Compound  Symmetry  System  Theory  Magnetic moment [μB/atom]
intermetallic Co$_{2}$PdPtNi$_{2}$  P3m1, No. 156  1:1 superlattice  PBE  0.90